Simulation summary

Formula; System; Functional; Remark; Result
bare W(110) slab; "reaction [C8H17S]* + Hf(NMe2)4 → NMe2* + [C8H17S]Hf(NMe2)3 (Hf(NMe2)4 = tetrakis(dimethylamido)hafnium) at a full inhibitor layer of 1-octanethiol (bound by OctSH → C8H17S* + ½ H2; 6.1 per nm²), less one molecule per cell,, 1.48 nm² slab cell, gas phase at 10 Pa"; transition-state theory on rev-vdW-DF2//r2SCAN+rVV10; "not checked against measurements; an inhibitor lifts off the surface, over an unknown barrier; from a constrained structure, not a true saddle; the final products' energy is unknown; with estimated vibrations"; "log10 of the net rate per site in s⁻¹ at 150 °C, for this reaction in the absence of competing ones -79.9; log10 of the net rate per site in s⁻¹ at 250 °C, for this reaction in the absence of competing ones -65.9; log10 of the net rate per site in s⁻¹ at 350 °C, for this reaction in the absence of competing ones -56.4"
bare Ru(0001) slab; "reaction Ir(acac)3 → C15H20IrO6* + H* (by C-H scission; Ir(acac)3 = tris(acetylacetonato)iridium) at a full inhibitor layer of (dimethylamino)trimethylsilane (bound by SiMe3(NMe2) → SiC5H14N* + ½ H2; 1.9 per nm²), less one molecule per cell,, 1.57 nm² slab cell, gas phase at 10 Pa"; transition-state theory on r2SCAN+rVV10; "not checked against measurements; assumes that the H is carried off; with estimated vibrations"; "log10 of the net rate per site in s⁻¹ at 150 °C, for this reaction in the absence of competing ones 4.1; log10 of the net rate per site in s⁻¹ at 250 °C, for this reaction in the absence of competing ones 4.0; log10 of the net rate per site in s⁻¹ at 350 °C, for this reaction in the absence of competing ones 4.0"
a-SiO2 with an OH site density of 4.1 sites/nm²; "reaction Mo(CO)6 → Mo(CO)5* + CO at a full inhibitor layer of octylphosphonic acid (bound by OctPO3H2 + OH* → PC8H18O3* + H2O; 4.1 per nm²), less one molecule per cell,, 1.45 nm² slab cell, gas phase at 10 Pa"; transition-state theory on ωB97M-V//r2SCAN+rVV10; "not checked against measurements; an unconfirmed saddle; one patch of a glass that a learned potential made; the reference layer relaxed to a lower form; the separated products may be too high; the slab has a lower form; with estimated vibrations"; "log10 of the net rate per site in s⁻¹ at 150 °C, for this reaction in the absence of competing ones -17.4; log10 of the net rate per site in s⁻¹ at 250 °C, for this reaction in the absence of competing ones -14.2; log10 of the net rate per site in s⁻¹ at 350 °C, for this reaction in the absence of competing ones -12.0"
amorphous MoO3 with 4.1 OH per nm² (a model of molybdenum's native oxide), carrying the product of Ru(PhEt)(Et-chd) → Ru(PhEt)* + Et-chd; reaction Ru(PhEt)* + H2 → RuH(PhEt·H)*, 1.46 nm² slab cell, gas phase at 10 Pa; transition-state theory on rev-vdW-DF2//r2SCAN+rVV10; "not checked against measurements; a lower path may exist; a structure isn't fully relaxed; an approximate top, which may be no true saddle; includes a rearrangement of the surface; its electronic state is in doubt; one patch of a glass that a learned potential made; the precursor's own reaction is doubtful; the product can fall back, so it assumes a further step that takes 1 s; with estimated vibrations"; "log10 of the net rate per site in s⁻¹ at 150 °C, for this reaction in the absence of competing ones -12.6; log10 of the net rate per site in s⁻¹ at 250 °C, for this reaction in the absence of competing ones -12.2; log10 of the net rate per site in s⁻¹ at 350 °C, for this reaction in the absence of competing ones -12.0; log10 of the net rate per site in s⁻¹ at 450 °C, for this reaction in the absence of competing ones -11.8"
hydroxylated rutile SnO2(110) (4.7 terminal and 4.7 bridging OH per nm²); "reaction O-[C3H9Si]* + Ru(EtCp)2 → O-Ru(EtCp)* + [C3H9Si]EtCp (Ru(EtCp)2 = bis(ethylcyclopentadienyl)ruthenium) at a full inhibitor layer of (dimethylamino)trimethylsilane (bound by SiMe3(NMe2) + H* → SiC3H9* + C2H7N; 2.3 per nm²), less one molecule per cell,, 1.29 nm² slab cell, gas phase at 10 Pa"; transition-state theory on HSE06-D3(BJ)//r2SCAN+rVV10; "not checked against measurements; a higher saddle may lie on the way; a product has no bond to the surface, and might desorb; from a constrained structure, not a true saddle; its electronic state is in doubt; may be too low, as electrons probably enter the slab's coarsely sampled conduction band; other bonds change too; sensitive to the slab's thickness; the true top may be higher; with estimated vibrations"; "log10 of the net rate per site in s⁻¹ at 150 °C, for this reaction in the absence of competing ones -55.1; log10 of the net rate per site in s⁻¹ at 250 °C, for this reaction in the absence of competing ones -43.9; log10 of the net rate per site in s⁻¹ at 350 °C, for this reaction in the absence of competing ones -36.3"
O-precovered Mo(110) (θ = 0.5 ML, threefold hollows, 2×1 structure); "reaction Ru(tmm)(CO)3 → Ru(tmm)(CO)2* + CO* (Ru(tmm)(CO)3 = tricarbonyl(trimethylenemethane)ruthenium) at a full inhibitor layer of (dimethylamino)trimethylsilane (bound by SiMe3(NMe2) → SiC3H9* + C2H6N*; 1.1 per nm²), less one molecule per cell,, 1.82 nm² slab cell, gas phase at 10 Pa"; transition-state theory on rev-vdW-DF2//r2SCAN+rVV10; "not checked against measurements; the product can fall back, so it assumes a further step that takes 1 s; with estimated vibrations"; "log10 of the net rate per site in s⁻¹ at 150 °C, for this reaction in the absence of competing ones -4.8; log10 of the net rate per site in s⁻¹ at 250 °C, for this reaction in the absence of competing ones -6.8; log10 of the net rate per site in s⁻¹ at 350 °C, for this reaction in the absence of competing ones -8.2"
amorphous WO3 with 4.1 OH per nm² (a model of tungsten's native oxide); "reaction Mo(cht)(CO)3 → C10H7MoO3* + H* (by C-H scission; Mo(cht)(CO)3 = tricarbonyl(cycloheptatriene)molybdenum), 1.46 nm² cell, gas at 10 Pa"; transition-state theory on r2SCAN+rVV10; "this method missed its lab check on sticking probabilities; a higher saddle may lie on the way; an unconfirmed saddle; an upper limit; one patch of a glass that a learned potential made; other bonds change too; the product can fall back, so it assumes a further step that takes 1 s; with estimated vibrations"; "log10 of the net rate per site in s⁻¹ at 150 °C, for this reaction in the absence of competing ones -20.8; log10 of the net rate per site in s⁻¹ at 250 °C, for this reaction in the absence of competing ones -19.8; log10 of the net rate per site in s⁻¹ at 350 °C, for this reaction in the absence of competing ones -19.1; log10 of the net rate per site in s⁻¹ at 450 °C, for this reaction in the absence of competing ones -18.6"
bare Cu(111) slab; "reaction [C3H2N2]H* + Ru(EtCp)2 → [C3H2N2]Ru(EtCp)* + EtCpH (Ru(EtCp)2 = bis(ethylcyclopentadienyl)ruthenium) at a full inhibitor layer of imidazole (bound by imidazole → C3H3N2* + ½ H2; 6.1 per nm²), less one molecule per cell,, 1.48 nm² slab cell, gas phase at 10 Pa"; transition-state theory on optB88-vdW//r2SCAN+rVV10; "not checked against measurements; a higher saddle may lie on the way; a spectator ligand has slipped on or left its metal; an unconfirmed saddle; the separated products may be too high; with estimated vibrations"; "log10 of the net rate per site in s⁻¹ at 150 °C, for this reaction in the absence of competing ones -32.5; log10 of the net rate per site in s⁻¹ at 250 °C, for this reaction in the absence of competing ones -26.4; log10 of the net rate per site in s⁻¹ at 350 °C, for this reaction in the absence of competing ones -22.2"
bare Rh(111) slab; "reaction Hf(NMe2)4 → Hf(NMe2)3* + NMe2* (Hf(NMe2)4 = tetrakis(dimethylamido)hafnium) at a full inhibitor layer of (dimethylamino)trimethylsilane (bound by SiMe3(NMe2) → SiC5H14N* + ½ H2; 2.0 per nm²), 0.99 nm² slab cell, gas phase at 10 Pa"; transition-state theory on optB88-vdW//r2SCAN+rVV10; "not checked against measurements; a surface atom is drawn up, over an unknown barrier; from a constrained structure, not a true saddle; its electronic state is in doubt; r2SCAN+rVV10's magnetism here may be an artefact; the final products' energy is unknown; with estimated vibrations"; "log10 of the net rate per site in s⁻¹ at 150 °C, for this reaction in the absence of competing ones -39.0; log10 of the net rate per site in s⁻¹ at 250 °C, for this reaction in the absence of competing ones -32.9; log10 of the net rate per site in s⁻¹ at 350 °C, for this reaction in the absence of competing ones -28.6"
clean (100) surface of TiN; "reaction [C2H5S2]* + Ru(tmm)(CO)3 → [C2H5S2]Ru(tmm)(CO)2* + CO (Ru(tmm)(CO)3 = tricarbonyl(trimethylenemethane)ruthenium) at a full inhibitor layer of 1,2-ethanedithiol (bound by ethanedithiol → C2H5S2* + ½ H2; 3.4 per nm²), 1.78 nm² slab cell, gas phase at 10 Pa"; transition-state theory on r2SCAN+rVV10; "not checked against measurements; an unconfirmed saddle; its electronic state is in doubt; the reference layer relaxed to a lower form; with estimated vibrations"; "log10 of the net rate per site in s⁻¹ at 150 °C, for this reaction in the absence of competing ones -16.4; log10 of the net rate per site in s⁻¹ at 250 °C, for this reaction in the absence of competing ones -13.7; log10 of the net rate per site in s⁻¹ at 350 °C, for this reaction in the absence of competing ones -11.9"
aminated (001) surface of monoclinic HfO2 with bridging NH2 and OH densities of 3.8 and 3.8 nm⁻², respectively; reaction Mo(CO)6 → Mo(CO)5* + CO, 1.06 nm² slab cell, gas phase at 10 Pa; transition-state theory on optB88-vdW//r2SCAN+rVV10; "r2SCAN+rVV10 missed its lab check on sticking probabilities; the slab has a lower form"; "log10 of the net rate per site in s⁻¹ at 150 °C, for this reaction in the absence of competing ones -8.4; log10 of the net rate per site in s⁻¹ at 250 °C, for this reaction in the absence of competing ones -6.8; log10 of the net rate per site in s⁻¹ at 350 °C, for this reaction in the absence of competing ones -5.7; log10 of the net rate per site in s⁻¹ at 450 °C, for this reaction in the absence of competing ones -4.9"
(0001) surface of β-Si3N4 with 6.0 OH and 6.0 NH groups per square nanometre; reaction N-H* + Mo(PhEt)2 → N-Mo(PhEt)(PhEt·H)* (Mo(PhEt)2 = bis(ethylbenzene)molybdenum), 1.50 nm² slab cell, gas phase at 10 Pa; transition-state theory on r2SCAN+rVV10; "this method missed its lab check on sticking probabilities; a lower path may exist; a structure isn't fully relaxed; its electronic state is in doubt; the path runs on past a lower product; the product can fall back, so it assumes a further step that takes 1 s; the slab has a lower form; with estimated vibrations"; "log10 of the net rate per site in s⁻¹ at 150 °C, for this reaction in the absence of competing ones -60.5; log10 of the net rate per site in s⁻¹ at 250 °C, for this reaction in the absence of competing ones -51.8; log10 of the net rate per site in s⁻¹ at 350 °C, for this reaction in the absence of competing ones -45.9; log10 of the net rate per site in s⁻¹ at 450 °C, for this reaction in the absence of competing ones -41.6"
hydroxylated monoclinic ZrO2(-111), with 4.5 bridging OH per nm²; reaction Ru(acac)3 → Ru(acac)2* + acac* (Ru(acac)3 = tris(acetylacetonato)ruthenium), 1.33 nm² cell, gas at 10 Pa; transition-state theory on rev-vdW-DF2//r2SCAN+rVV10; "this method missed its lab check on sticking probabilities; a lower, reacted state exists; the product can fall back, so it assumes a further step that takes 1 s; with estimated vibrations"; "log10 of the net rate per site in s⁻¹ at 150 °C, for this reaction in the absence of competing ones -5.1; log10 of the net rate per site in s⁻¹ at 250 °C, for this reaction in the absence of competing ones -5.2; log10 of the net rate per site in s⁻¹ at 350 °C, for this reaction in the absence of competing ones -6.8; log10 of the net rate per site in s⁻¹ at 450 °C, for this reaction in the absence of competing ones -8.4"
bare CoSi2(111), ending in a Si-Co-Si trilayer; "reaction MoO2Cl2 → MoO2Cl* + Cl* at a full inhibitor layer of aniline (bound by aniline → C6H6N* + H*; 3.6 per nm²), 1.10 nm² cell, gas at 10 Pa"; transition-state theory on optB88-vdW//r2SCAN+rVV10; "not checked against measurements; from a constrained structure, not a true saddle; the inhibitors move aside, over an unknown barrier; the top may be a constrained point on the way into the layer; with estimated vibrations"; "log10 of the net rate per site in s⁻¹ at 250 °C, for this reaction in the absence of competing ones -2.5; log10 of the net rate per site in s⁻¹ at 400 °C, for this reaction in the absence of competing ones -3.9; log10 of the net rate per site in s⁻¹ at 550 °C, for this reaction in the absence of competing ones -5.8"
hydroxylated wurtzite ZnO(0001) (5.6 bridging OH/nm²); "reaction Ru(EtCp)2 → Ru(EtCp)* + EtCp* (Ru(EtCp)2 = bis(ethylcyclopentadienyl)ruthenium) at a full inhibitor layer of aniline (bound by aniline + OH* → C6H6N* + H2O; 4.9 per nm²), 1.44 nm² slab cell, gas phase at 10 Pa"; transition-state theory on HSE06-D3(BJ)//r2SCAN+rVV10; "not checked against measurements; from a constrained structure, not a true saddle; the final products' energy is unknown; the polar slab has an unscreened field; with estimated vibrations"; "log10 of the net rate per site in s⁻¹ at 150 °C, for this reaction in the absence of competing ones -112.6; log10 of the net rate per site in s⁻¹ at 250 °C, for this reaction in the absence of competing ones -91.2; log10 of the net rate per site in s⁻¹ at 350 °C, for this reaction in the absence of competing ones -76.7"
AlN(0001), with NH2 on three in four of the top Al atoms and NH3 on the rest, carrying the product of N-H* + Ru(cymene)(chd) → N-Ru(cymene)(chd·H)*; reaction Ru(cymene)(chd·H)* + H2 → RuH(cymene)* + chd·H2, 1.00 nm² slab cell, gas phase at 10 Pa; transition-state theory on r2SCAN+rVV10; "not checked against measurements; a higher saddle may lie on the way; a lower path may exist; the polar slab has an unscreened field; the precursor's own reaction is doubtful; with estimated vibrations"; "log10 of the net rate per site in s⁻¹ at 150 °C, for this reaction in the absence of competing ones -8.0; log10 of the net rate per site in s⁻¹ at 250 °C, for this reaction in the absence of competing ones -5.5; log10 of the net rate per site in s⁻¹ at 350 °C, for this reaction in the absence of competing ones -3.8; log10 of the net rate per site in s⁻¹ at 450 °C, for this reaction in the absence of competing ones -2.6"
wz-CoO(0001) with 5.7 bridging OH nm⁻², as a model of the native oxide on cobalt; "reaction O-[C6H11]* + MoCl5 → O-MoCl4* + [C6H11]Cl* at a full inhibitor layer of 3-hexyne (bound by hexyne + H* → C6H11*; 2.8 per nm²), less one molecule per cell,, 1.40 nm² slab cell, gas phase at 10 Pa"; transition-state theory on optB88-vdW//r2SCAN+rVV10; "not checked against measurements; an unconfirmed saddle; its electronic state is in doubt; other bonds change too; this method nearly closes the oxide's gap; with estimated vibrations"; "log10 of the net rate per site in s⁻¹ at 250 °C, for this reaction in the absence of competing ones -9.2; log10 of the net rate per site in s⁻¹ at 400 °C, for this reaction in the absence of competing ones -4.2; log10 of the net rate per site in s⁻¹ at 550 °C, for this reaction in the absence of competing ones -1.0"
Si0.5Ge0.5(100) with Si-OH and Ge-H on every dimer, zigzagging between the two sides of the row; "reaction O-[C3H9Si]* + MoCl5 → O-MoCl4* + [C3H9Si]Cl at a full inhibitor layer of (dimethylamino)trimethylsilane (bound by SiMe3(NMe2) + H* → SiC3H9* + C2H7N; 3.3 per nm²), less one molecule per cell,, 1.22 nm² slab cell, gas phase at 10 Pa"; transition-state theory on optB88-vdW//r2SCAN+rVV10; "not checked against measurements; an electron may have moved between the precursor and the surface; one random arrangement of the alloy; with estimated vibrations"; "log10 of the net rate per site in s⁻¹ at 250 °C, for this reaction in the absence of competing ones -11.7; log10 of the net rate per site in s⁻¹ at 400 °C, for this reaction in the absence of competing ones -9.3; log10 of the net rate per site in s⁻¹ at 550 °C, for this reaction in the absence of competing ones -7.8"
amorphous Ta2O5 with 4.7 OH per nm², carrying the product of O-H* + MoOF4 → O-MoOF3* + HF; reaction MoOF3* + H2 → MoHOF2* + HF, 1.27 nm² cell, gas at 10 Pa; transition-state theory on ωB97M-V//r2SCAN+rVV10; "not checked against measurements; an unconfirmed saddle; one patch of a glass that a learned potential made; the precursor's own reaction is doubtful; the slab has a lower form; with estimated vibrations"; "log10 of the net rate per site in s⁻¹ at 150 °C, for this reaction in the absence of competing ones -12.2; log10 of the net rate per site in s⁻¹ at 250 °C, for this reaction in the absence of competing ones -9.3; log10 of the net rate per site in s⁻¹ at 350 °C, for this reaction in the absence of competing ones -7.3; log10 of the net rate per site in s⁻¹ at 450 °C, for this reaction in the absence of competing ones -5.9"
Si(100)-(2×1) with two H per dimer, one on each dimer atom; reaction Si-H* + MoO2(acac)2 → Si-(MoO2(acac)2·H)* (MoO2(acac)2 = bis(acetylacetonato)dioxomolybdenum), 2.36 nm² slab cell, gas phase at 10 Pa; transition-state theory on r2SCAN+rVV10; "this method missed its lab check on sticking probabilities; a spin crossing wasn't calculated; the path was followed in a higher electronic state"; "log10 of the net rate per site in s⁻¹ at 150 °C, for this reaction in the absence of competing ones -5.4; log10 of the net rate per site in s⁻¹ at 250 °C, for this reaction in the absence of competing ones -4.7; log10 of the net rate per site in s⁻¹ at 350 °C, for this reaction in the absence of competing ones -4.3; log10 of the net rate per site in s⁻¹ at 450 °C, for this reaction in the absence of competing ones -4.3"
amorphous RuO2 film on Ru(0001) bearing 3.8 OH/nm² (model of the native oxide on Ru); "reaction Ru(EtCp)2 → C14H17Ru* + H* (by C-H scission; Ru(EtCp)2 = bis(ethylcyclopentadienyl)ruthenium) at a full inhibitor layer of acetylacetone (enol) (bound by Hacac + OH* → C5H7O2* + H2O; 2.5 per nm²), less one molecule per cell,, 1.57 nm² slab cell, gas phase at 10 Pa"; transition-state theory on rev-vdW-DF2//r2SCAN+rVV10; "not checked against measurements; its electronic state is in doubt; one patch of a glass that a learned potential made; the product can fall back, so it assumes a further step that takes 1 s; with estimated vibrations"; "log10 of the net rate per site in s⁻¹ at 150 °C, for this reaction in the absence of competing ones -14.2; log10 of the net rate per site in s⁻¹ at 250 °C, for this reaction in the absence of competing ones -14.2; log10 of the net rate per site in s⁻¹ at 350 °C, for this reaction in the absence of competing ones -14.3"
bare Pt(111); "reaction Hf(OiPr)4 → C12H27HfO4* + H* (by C-H scission; Hf(OiPr)4 = tetraisopropoxohafnium), 1.67 nm² cell, gas at 10 Pa"; transition-state theory on r2SCAN+rVV10; "this method missed its lab check on sticking probabilities; its electronic state is in doubt"; "log10 of the net rate per site in s⁻¹ at 150 °C, for this reaction in the absence of competing ones 4.1; log10 of the net rate per site in s⁻¹ at 250 °C, for this reaction in the absence of competing ones 4.1; log10 of the net rate per site in s⁻¹ at 350 °C, for this reaction in the absence of competing ones 4.0; log10 of the net rate per site in s⁻¹ at 450 °C, for this reaction in the absence of competing ones 4.0"
bare Ir(111) slab; reaction MoF6 → MoF5* + F*, 1.02 nm² slab cell, gas phase at 10 Pa; transition-state theory on rev-vdW-DF2//r2SCAN+rVV10; "this method missed its lab check on sticking probabilities; a higher saddle may lie on the way; the adsorbed molecule has a nearly broken bond; the product can fall back, so it assumes a further step that takes 1 s; the product is barely a minimum; the saddle may be that of another motion"; "log10 of the net rate per site in s⁻¹ at 150 °C, for this reaction in the absence of competing ones -11.6; log10 of the net rate per site in s⁻¹ at 250 °C, for this reaction in the absence of competing ones -11.8; log10 of the net rate per site in s⁻¹ at 350 °C, for this reaction in the absence of competing ones -11.9; log10 of the net rate per site in s⁻¹ at 450 °C, for this reaction in the absence of competing ones -12.0"
bare TaN(100) (cubic, distorted); reaction HfCp2Cl2 → Hf(C5H5)Cl2* + C5H5* (HfCp2Cl2 = dichlorobis(cyclopentadienyl)hafnium), 1.54 nm² slab cell, gas phase at 10 Pa; transition-state theory on r2SCAN+rVV10; "this method missed its lab check on sticking probabilities; a higher saddle may lie on the way; a structure isn't fully relaxed; its electronic state is in doubt; the ideal slab's distortion is peculiar to this cell; the product can fall back, so it assumes a further step that takes 1 s; the saddle covers only part of the step; with estimated vibrations"; "log10 of the net rate per site in s⁻¹ at 150 °C, for this reaction in the absence of competing ones 2.7; log10 of the net rate per site in s⁻¹ at 250 °C, for this reaction in the absence of competing ones 2.2; log10 of the net rate per site in s⁻¹ at 350 °C, for this reaction in the absence of competing ones 1.8; log10 of the net rate per site in s⁻¹ at 450 °C, for this reaction in the absence of competing ones 1.6"